We ran r2SCAN0 on EuCdGeSe4 (Ama2) (remark: in its own antiferromagnetic order) and found that its net magnetic moment is 0.0 μB/atom.

Experimentally, MnPtSn (F-43m) has a saturation moment per atom of 1.17 μB (ground state). We ran PBEsol on half-Heusler MnPtSn (F-43m) and found that its net magnetic moment is 1.2 μB/atom.